Simulation summary

SnGe<sub>4</sub>Se<sub>5</sub> (R3m, #160) | PET-OMat-S (machine-learned potential) | elastic tensor component C<sub>44</sub> 26.06 GPa | Voigt-Reuss-Hill Poisson ratio ν<sub>VRH</sub> 0.248 | longitudinal sound speed in the polycrystalline material 3.322 km s⁻¹ | aggregate shear-wave velocity V<sub>S</sub> 1.922 km s⁻¹ | θ<sub>D</sub> from elastic constants 217.9 K
fcc Y (Fm-3m) | DFT-r2SCAN | elastic tensor component C<sub>44</sub> 27.58 GPa